crystal	space group	system	functional	remark	result
polar-oriented Al0.25Ga0.75N with Si3N4 overlayers	-	N atom (bonded to 1 Al at 1.89 Å and 3 Ga at 1.95 Å; 1.4 Å into the Al0.25Ga0.75N from the interface at the metal face (0001) of Al0.25Ga0.75N) in a stack	PBEsol ΔSCF on HSE06 geometries	atoms' shifts narrowly missed their lab check; one small model of the interface	N 1s binding energy shift relative to the average inside the Al0.25Ga0.75N layer -0.05 eV; initial-state contribution to the N 1s core-level shift relative to the mean line inside the Al0.25Ga0.75N -0.05 eV; final-state part of the N 1s CLS (vs. Al0.25Ga0.75N interior mean) 0.00 eV
bare Si(100), with buckled dimers (p(2×2))	-	N atom (bonded to H and 2 C, and to Si of the surface) of intact adsorbed HNEt2, coverage 0.85 per nm²	HSE06 ΔSCF on r2SCAN+rVV10 geometries	not checked against measurements	core-level N 1s binding-energy shift (relative to N bonded to H and 2 C in gaseous HNEt2) 1.62 eV
α-cristobalite SiO2(101) with 4.9 single silanols per nm²	-	N atom (in C3H10NOSi; bonded to 2 C and Si; accepting an H bond from O) of the adsorbed product of the step O-SiMe2(NMe2)* + H2O → O-SiMe(NMe2)(OH)* + CH4 (earlier: SiMe2(NMe2)2 binds at O-H and loses NMe2 as HNMe2), coverage 0.61 per nm²	PBEsol ΔSCF on r2SCAN+rVV10 geometries	not checked against measurements; the product may have lower forms	N 1s BE shift referenced to N attached to 2 C and one Si in BDMADMS vapor 0.59 eV
Ru(0001)-(2×2) with 0.25 ML of O in hcp sites	-	N atom (bonded to 2 C and Mo; N-C 1.45 to 1.46 Å, N-Mo 2.00 Å) of intact adsorbed Mo(NMe2)4, coverage 0.99 per nm²	PBEsol ΔSCF on r2SCAN+rVV10 geometries	not checked against measurements; partly dissociated, with a bond stretched by over 18%	core-level N 1s binding-energy shift (relative to N bonded to 2 C and Mo in gaseous Mo(NMe2)4, after adding the adsorbate-free surface's work function) 0.09 eV
β-Si3N4(0001) slab terminated by 6.0 NH2 and 6.0 NH per square nanometer of surface	-	N atom (in C4H15HfN4; bonded to 2 C and Hf; one of 2 alike) of the adsorbed product of the step N-Hf(NMe2)3* + N2H4 → N-Hf(NMe2)2(NHNH2)* + HNMe2 (earlier: Hf(NMe2)4 binds at N-H and loses NMe2 as HNMe2), coverage 0.67 per nm²	PBEsol ΔSCF on r2SCAN+rVV10 geometries	not checked against measurements; the product may have lower forms	N 1s core-level shift with respect to N bound to 2 C and Hf in gas-phase Hf(NMe2)4 -1.70 eV
pristine Mo(110)	-	N atom (bonded to H and 2 Si, and to Mo of the surface) of intact adsorbed SiMe3(NHSiMe3), coverage 0.89 per nm²	r2SCAN ΔSCF on r2SCAN+rVV10 geometries	not checked against measurements	core-level N 1s binding-energy shift (relative to N bonded to H and 2 Si in gaseous SiMe3(NHSiMe3), after adding the adsorbate-free surface's work function) 0.01 eV; initial-state part of the N 1s shift (relative to N bonded to H and 2 Si in gaseous SiMe3(NHSiMe3), after adding the adsorbate-free surface's work function) 2.44 eV; final-state (screening) part of the N 1s shift (relative to N bonded to H and 2 Si in gaseous SiMe3(NHSiMe3), after adding the adsorbate-free surface's work function) -2.43 eV
pristine Rh(111)	-	N atom (bonded to 2 C and Zr, and to Rh of the surface; one of 3 alike) of intact adsorbed Zr(NMe2)4, coverage 1.01 per nm²	RPBE ΔSCF on r2SCAN+rVV10 geometries	not checked against measurements	N 1s XPS chemical shift vs. N bonded to 2 C and Zr in gas-phase Zr[N(CH3)2]4 (adsorbate-free surface work function added) 0.68 eV
Si2N2O	Cmc21	vacancy of Si, charge -4, atom: N with 2 Si at 1.59 Å, 1.6 Å from the defect	r2SCAN ΔSCF	such values missed their lab check	change in nitrogen 1s binding energy from its perfect-crystal value -5.61 eV; initial-state N 1s binding-energy shift with respect to the pristine crystal -5.46 eV; final-state relaxation contribution to the N 1s BE shift from the perfect-lattice value -0.15 eV
clean RuAl(110) surface	-	N atom (bonded to 2 H and C, and to Ru of the surface) of intact adsorbed tBuNH2, coverage 1.00 per nm²	PBEsol ΔSCF on r2SCAN+rVV10 geometries	not checked against measurements	core-level N 1s binding-energy shift (relative to N bonded to 2 H and C in gaseous tBuNH2, after adding the adsorbate-free surface's work function) 0.00 eV
Ir(111), with a quarter layer of O in fcc hollows (2×2)	-	N atom (bonded to 3 F, and to Ir of the surface) of intact adsorbed NF3, coverage 0.98 per nm²	PBEsol ΔSCF on r2SCAN+rVV10 geometries	not checked against measurements; at best metastable, as a reacted form is lower	shift in N 1s core ionisation energy (binding energy plus adsorbate-free surface work function) relative to nitrogen attached to 3 F in NF3 gas -3.30 eV
O-terminated TiN(111) (1 ML of O on the sites of the next N layer, with H on one third of the O atoms)	-	N atom (in C8H27MoN4; bonded to H, 2 C and Mo; donating 2 H bonds to O; one of 3 alike) of reacted Mo(NMe2)4 (turned into C8H27MoN4 (with H3 from the slab, on O)), coverage 1.08 per nm²	RPBE ΔSCF on r2SCAN+rVV10 geometries	not checked against measurements; an idealized termination; other products may be lower; the hole is probably overscreened in this small cell	core-level N 1s binding-energy shift (relative to N bonded to 2 C and Mo in gaseous Mo(NMe2)4, after adding the adsorbate-free surface's work function) 0.71 eV
pristine Cu(111)	-	N atom (bonded to O, and to 3 Cu of the surface) of intact adsorbed NO, coverage 1.14 per nm²	RPBE ΔSCF on r2SCAN+rVV10 geometries	not checked against measurements	shift in N 1s core ionisation energy (binding energy plus adsorbate-free surface work function) relative to nitrogen attached to 3 H in NH3 gas -1.64 eV
clean α-Al2O3(0001) slab	-	N atom (bonded to N and C) of intact adsorbed benzotriazole, coverage 0.73 per nm²	r2SCAN ΔSCF on r2SCAN+rVV10 geometries	not checked against measurements; less sure, as electrons probably drifted into a level that the hole pulls down	core-level N 1s binding-energy shift (relative to N bonded to N and C in gaseous benzotriazole) -0.20 eV; final-state (screening) part of the N 1s shift (relative to N bonded to N and C in gaseous benzotriazole) -1.02 eV
bare C54-TiSi2(001)	-	N atom (bonded to 2 H and N) of intact adsorbed N2H4, coverage 0.64 per nm²	RPBE ΔSCF on r2SCAN+rVV10 geometries	not checked against measurements; the thin slab distorts; the surface is metastable, as it has a lower form	EB(N 1s) + Φ(adsorbate-free surface) − EB(N 1s, N bonded to 2 H and N in N2H4 gas) -2.18 eV
wurtzite GaN	P63mc	interstitial F next to interstitial H, charge 0, atom: N with 1 H at 1.01 Å, 3 Ga at 1.89 to 1.97 Å and 1 F at 2.31 Å, 1.0 Å from the defect	PBEsol ΔSCF on r2SCAN geometries	such values missed their lab check	change in nitrogen 1s binding energy from its perfect-crystal value 0.40 eV
Si2N2O/Si(001)	-	N atom (bonded to 3 Si at 1.67 to 1.80 Å; 4.6 Å into the amorphous Si2N2O from the interface) in a stack	PBEsol ΔSCF on HSE06 geometries	atoms' shifts narrowly missed their lab check; one small model of the interface	N 1s binding energy shift relative to the average inside the amorphous Si2N2O 0.37 eV; N 1s binding-energy shift in the initial-state approximation, referenced to the mean line inside the amorphous Si2N2O layer 0.28 eV; final-state part of the N 1s CLS (vs. a-Si2N2O interior mean) 0.09 eV
pristine W(110)	-	N atom (in C6H18N3Ti; bonded to 2 C and Ti, and to W of the surface; one of 2 alike) of the adsorbed product of the step Ti(NMe2)4 → Ti(NMe2)3* + NMe2*, coverage 0.88 per nm²	PBEsol ΔSCF on r2SCAN+rVV10 geometries	not checked against measurements; the product may have lower forms	N 1s core-level shift (CLS) from N bonded to 2 C and one Ti in an isolated TDMAT molecule, referred to the vacuum level by adding the adsorbate-free slab's work function 0.53 eV
monoclinic HfO2	P2_1/c	pair made of a nitrogen atom occupying an oxygen lattice site and an oxygen vacancy, charge +1, on the O site with 3 Hf at 2.04 to 2.14 Å and the O site with 4 Hf at 2.14 to 2.25 Å, atom: N with 4 Hf at 2.07 to 2.29 Å and 1 O at 2.64 Å, part of the defect	PBEsol ΔSCF on r2SCAN geometries	such values missed their lab check	N 1s core-level binding energy shift relative to substitutional N on the O site in charge state -1 0.89 eV
c-BN	-	carbon atom occupying a boron lattice site, charge -1, atom: N with 1 C at 1.48 Å and 3 B at 1.54 Å, 1.5 Å from the defect	HSE06 ΔSCF on r2SCAN geometries	such values missed their lab check	change in nitrogen 1s binding energy from its perfect-crystal value -0.20 eV
NiSi(010) (clean surface, Pnma indexing, b = shortest axis)	-	N atom (in N2; bonded to N) of reacted N2O (split into N2 (on Ni) and O (on Si)), coverage 0.89 per nm²	r2SCAN ΔSCF on r2SCAN+rVV10 geometries	not checked against measurements; the thin slab distorts; the surface is metastable, as it has a lower form; other products may be lower	N 1s core-electron binding energy shift (ΔCEBE) from N-bound N in N2O vapor, vacuum-referenced by adding the adsorbate-free surface's work function -4.50 eV; ΔBE_initial(N 1s) vs N bonded to N in gas-phase N2O (adsorbate-free surface WF added) 0.28 eV; N 1s binding-energy shift due to final-state effects (relative to N bonded to N in N2O gas, with the adsorbate-free surface's work function added) -4.78 eV
2H-WSe2	P6_3/mmc	pair made of a nitrogen atom occupying a selenium lattice site and a nitrogen atom occupying a selenium lattice site, 2H polytype, at the measured lattice, charge 0, atom: N with 3 W at 2.00 to 2.02 Å, part of the defect	PBEsol ΔSCF on r2SCAN geometries	such values missed their lab check	N 1s core-level binding energy shift relative to substitutional N on the Se site in charge state -1 0.58 eV
clean AlN(10-10) surface	-	N atom (in C6H18HfN3; bonded to 2 C and Hf) of the adsorbed product of the step Hf(NMe2)4 → Hf(NMe2)3* + NMe2*, coverage 1.08 per nm²	HSE06 ΔSCF on r2SCAN+rVV10 geometries	not checked against measurements; the product may have lower forms	N 1s core-level shift with respect to N bound to 2 C and Hf in gas-phase Hf(NMe2)4 -0.03 eV
polar-oriented GaN with SiO2 overlayers	-	N atom (bonded to 1 Si at 1.84 Å and 3 Ga at 1.97 to 2.06 Å; 2.4 Å from the defect's centre; 0.3 Å into the GaN from the interface at the N face (000-1) of GaN) at interstitial H (charge -1; 2.0 Å into the GaN from the interface at the N face (000-1) of GaN) in a stack	HSE06 ΔSCF	atoms' shifts narrowly missed their lab check; one small model of the interface	N 1s core-level shift relative to the mean binding energy inside defect-free GaN -0.52 eV
clean CoSi2(111) surface with Si–Co–Si trilayer termination	-	N atom (in C4H12NSi; bonded to 2 C and Si, and to Si of the surface) of reacted SiH3(NEt2) (split into C4H12NSi (on Co and Si) and H (on Co and Si)), coverage 0.91 per nm²	r2SCAN ΔSCF on r2SCAN+rVV10 geometries	not checked against measurements; other products may be lower	core-level N 1s binding-energy shift (relative to N bonded to 2 C and Si in gaseous SiH3(NEt2), after adding the adsorbate-free surface's work function) 0.40 eV; initial-state part of the N 1s shift (relative to N bonded to 2 C and Si in gaseous SiH3(NEt2), after adding the adsorbate-free surface's work function) 3.08 eV; final-state (screening) part of the N 1s shift (relative to N bonded to 2 C and Si in gaseous SiH3(NEt2), after adding the adsorbate-free surface's work function) -2.68 eV